B3LYP-D4/C-PCM with 12 explicit outer waters run on aqueous [RuO(C3H2O4)(H2O)3] complex, octahedral, triplet, ligand bound by 2 carboxyl O; ligand, in any protonation state: malonate finished: mean Ru–O_carboxyl distance = 2.013 angstrom, mean Ru–O(oxido) bond length = 1.758 angstrom, mean Ru–O(water) bond distance = 2.133 angstrom, number of solute–H···OH₂ hydrogen bonds to the outer waters = 6, number of hydrogen bonds donated to the solute by outer-shell water molecules = 5